DFT results

1. Sc4InN5 (C2/m), (100) surface, 18.4 Å film: PBEsol work function φ 3.40 eV
2. ε-Au<sub>3</sub>In(001), 10.3 Å film: PBE work function φ 4.52 eV
3. tetragonal CeRh<sub>2</sub>P<sub>2</sub>(100) (P4/nmm, no. 129), 6.2 Å film: PBEsol work function φ 4.01 eV
4. hexagonal Sr<sub>2</sub>AgAuBi<sub>2</sub>(11-20) (P-6m2, no. 187), 7.4 Å film: PBE+D3(BJ) (remark: doubtful) work function φ 3.89 eV
5. fct PtFe(110), 9.5 Å film: PBEsol work function φ 5.02 eV
6. trigonal SrAl<sub>2</sub>Si<sub>2</sub>(10-11) (P-3m1, no. 164), 13.0 Å film: PW91 work function φ 3.26 eV
7. tetragonal LaC<sub>2</sub>(001), 9.8 Å film: PBE+D3(BJ) work function φ 4.08 eV
8. orthorhombic RuVO<sub>4</sub>(100) (Cmmm, no. 65), 13.0 Å film: AM05 work function φ 5.22 eV